{"compound": "FeCo11Ni3Cu3", "space_group": "P3", "system": "far pair", "method": "AM05", "DOS near E_F (about ±0.4 eV) [states/eV per atom]": 0.999, "spin polarization near the Fermi level [%]": -58.14, "total magnetic moment per cell [μB]": 44.3, "maximum spin magnetic moment on a single atom [μB]": 2.474}
{"compound": "A15 Mo3Sn", "system": "As replacing Sn, 25% As", "method": "LDA", "DOS near E_F (about ±0.4 eV) [states/eV per atom]": 0.537}
{"compound": "La2Pd3IrSn4", "space_group": "C222", "method": "HSE06", "DOS near E_F (about ±0.4 eV) [states/eV per atom]": 0.458}
{"compound": "AgBi2SbTe4", "space_group": "#139", "method": "OFR2", "DOS near E_F (about ±0.4 eV) [states/eV per atom]": 0.485}
{"compound": "Mo2Ga2C (molybdenum gallium carbide)", "space_group": "#194", "system": "Pd replacing Mo, 1 in 16", "method": "r2SCAN+SOC", "DOS near E_F (about ±0.4 eV) [states/eV per atom]": 0.358}
{"compound": "Mg4AgAu5InHg", "space_group": "#10", "method": "r2SCAN", "DOS near E_F (about ±0.4 eV) [states/eV per atom]": 0.243, "enthalpy of mixing ΔH_mix from the P2/m end members Mg4Ag6InHg and Mg4Au6InHg [meV atom⁻¹]": -17.27}
{"compound": "intermetallic Ta3Pd2", "space_group": "#139", "method": "r2SCAN", "DOS near E_F (about ±0.4 eV) [states/eV per atom]": 0.689}
{"compound": "Zr4InGe (zirconium indium germanide)", "space_group": "#124", "system": "Cd replacing In, 12.5% Cd", "method": "r2SCAN+D3(BJ)-ATM", "remark": "doubtful", "DOS near E_F (about ±0.4 eV) [states/eV per atom]": 0.776}
{"compound": "intermetallic WPd2", "space_group": "#71", "system": "neutral missing W atom, 27-atom cell", "method": "HSE06", "DOS near E_F (about ±0.4 eV) [states/eV per atom]": 0.454}
{"compound": "MgTi2C (magnesium titanium carbide)", "space_group": "#160", "method": "r2SCAN", "DOS near E_F (about ±0.4 eV) [states/eV per atom]": 0.686}
{"compound": "Ta2WN3 (tantalum tungsten nitride)", "space_group": "#143", "system": "Sb replacing W, 1 in 6", "method": "r2SCAN+SOC", "DOS near E_F (about ±0.4 eV) [states/eV per atom]": 0.280}
{"compound": "In7AsSb6", "space_group": "#160", "system": "neutral missing Sb atom (site 4 of 6), 42-atom cell", "method": "PBEsol", "DOS near E_F (about ±0.4 eV) [states/eV per atom]": 0.188}
{"compound": "intermetallic Ti2W", "space_group": "#139", "system": "neutral interstitial B, 27-atom cell", "method": "r2SCAN+rVV10+SOC", "DOS near E_F (about ±0.4 eV) [states/eV per atom]": 1.229}
{"compound": "intermetallic Pt4Cu3Sn", "space_group": "#139", "method": "r2SCAN", "DOS near E_F (about ±0.4 eV) [states/eV per atom]": 0.347}
{"compound": "Zr2Nb2Fe4As3P", "space_group": "Pm", "method": "HSE06", "DOS near E_F (about ±0.4 eV) [states/eV per atom]": 0.430}
{"compound": "Co2AuSi4 (cobalt gold silicide)", "space_group": "#166", "system": "Cd replacing Au, 1 in 4", "method": "rev-vdW-DF2", "DOS near E_F (about ±0.4 eV) [states/eV per atom]": 0.373}
{"compound": "intermetallic Ti8Co7Ir", "space_group": "#139", "method": "HSE06", "DOS near E_F (about ±0.4 eV) [states/eV per atom]": 0.394, "spin polarization near the Fermi level [%]": 59.63, "maximum spin magnetic moment on a single atom [μB]": 1.782}
{"compound": "intermetallic Ta2Nb2Ir5", "space_group": "#71", "method": "TM", "remark": "doubtful: the cells may differ in a second way, such as a distortion that only some of them made, so their differences needn't come from the stated change", "DOS near E_F (about ±0.4 eV) [states/eV per atom]": 0.589}
{"compound": "intermetallic Ba8RhAu4", "space_group": "#166", "system": "neutral missing Ba atom (3-fold site), 26-atom cell", "method": "PBEsol", "DOS near E_F (about ±0.4 eV) [states/eV per atom]": 0.685}
{"compound": "intermetallic CaRhAl5", "space_group": "#123", "system": "Na replacing Ca, 1 in 4", "method": "HSEsol", "remark": "doubtful", "DOS near E_F (about ±0.4 eV) [states/eV per atom]": 0.310}
{"compound": "Ca2CoC2N2", "space_group": "Ibam", "system": "Al substituting for Co, 1 in 4", "method": "LDA", "DOS near E_F (about ±0.4 eV) [states/eV per atom]": 0.265}
{"compound": "intermetallic CaLaPdCu", "space_group": "#38", "system": "Ba replacing La, 1 in 6", "method": "HSE12", "DOS near E_F (about ±0.4 eV) [states/eV per atom]": 0.510}
{"compound": "SrSc2FeO6 (strontium scandium iron oxide)", "space_group": "#148", "system": "Ru replacing Fe, 1 in 4", "method": "BEEF-vdW", "DOS near E_F (about ±0.4 eV) [states/eV per atom]": 0.547, "spin polarization near the Fermi level [%]": -17.21, "total magnetic moment per cell [μB]": 8.321, "maximum spin magnetic moment on a single atom [μB]": 2.457}
{"compound": "intermetallic CaCo4In6", "space_group": "#121", "method": "vdW-DF-C09", "DOS near E_F (about ±0.4 eV) [states/eV per atom]": 0.962, "spin polarization near the Fermi level [%]": -41.79, "maximum spin magnetic moment on a single atom [μB]": 0.966}